Computed values

(2×1)-reconstructed Si0.5Ge0.5(100) with each dimer atom capped by a single H, surface Ge atom (bonded to 3 Si, and to Mo of the adsorbate; level with the adsorbate-free surface's top heavy atom) beside reacted MoO2Cl2 (split into Cl2HMoO (with H from the slab, on Ge) and O (on Si)), 0.82 nm⁻² coverage
functional: r2SCAN+rVV10
remark: one random arrangement of the alloy; other products may be lower
distance from Ge to its nearest bonded Si neighbour: 2.41 Å
maximum bond distance r_max(Ge–Si): 2.45 Å
d(Ge–Mo_ads): 2.63 Å